Computed values

BeMg4S4Te (space group R3m); r2SCAN meta-GGA; me*: 0.28 m_e
rhombohedral ordered CaHg₀.₅Zn₀.₅Se₂ (space group #160); GW (G0W0@HSE06); computed VBM–CBM gap: 1.77 eV
tetragonal Sr₃ZnIn₂ (space group #123); PET-OMat-S (machine-learned potential); Voigt–Reuss–Hill shear modulus: 17.45 GPa; modulus of elasticity (Hill average): 43.11 GPa; C11: 43.09 GPa; C12: 13.55 GPa; C13: 22.51 GPa; C33: 42.40 GPa
tetragonal CaCdSn₂P₄ (space group #82); r2SCAN meta-GGA; me*: 0.14 m_e